DFT results

isolated N adatom on single-layer WS<sub>2</sub> by r2SCAN+rVV10 (remark: the saddle lies beneath the surface) → nearest-neighbor S distance at the saddle point of the minimum-barrier hop 1.71 Å, perpendicular height at the transition state for the most favourable hop, referenced to the clean surface's highest atom -0.85 Å, Bader charge at the saddle point of the lowest-barrier hop -1.30 e, absolute value of the Hirshfeld-projected spin moment on the adatom, easiest-hop TS 0.05 Bohr magnetons
an intermediate of the gas-phase ligand exchange GaF3 + SnCl4 → GaClF2 + SnCl3F, singlet, with both the old and the new bonds by ωB97X-D3(BJ) → S − S(separated reactants) at 298 K and 1 bar -149.7 J/(mol K), net Hirshfeld charge on the first reactant moiety -0.15 e
reaction HF* + O* → OH* + F* on Al/Cu-terminated η2-CuAl(001) (axes b < c < a) by harmonic transition-state theory on RPBE//rev-vdW-DF2 → log₁₀(k<sub>1</sub>/s⁻¹), forward step, per site with θ = 1 for each adsorbed reactant, T = 200 °C 11.7, log₁₀(k<sub>1</sub>/s⁻¹), forward step, per site with θ = 1 for each adsorbed reactant, T = 300 °C 12.0, log₁₀(k<sub>1</sub>/s⁻¹), forward step, per site with θ = 1 for each adsorbed reactant, T = 400 °C 12.1, log10 of the backward rate constant in site⁻¹ s⁻¹ at 300 °C and unit coverages -2.4
amorphous HfO<sub>2</sub> surface model (OH coverage = 6.7 nm⁻²), band of the Hf-O stretch of OH bonded to Hf (mixed with the bend of OH bonded to Hf; 2 modes per cell) at the reacting site before the step O-H* + HfCl4 → O-HfCl3* + HCl, 1.2 nm² cell by r2SCAN+rVV10 (remark: one small patch, and a learned potential made the glass) → average length of the stretching bonds 2.010 Å, Cartesian force constant of the bonded pair projected onto the bond axis 14.5 eV/Å², band composition (share of the assigned motion) 63 %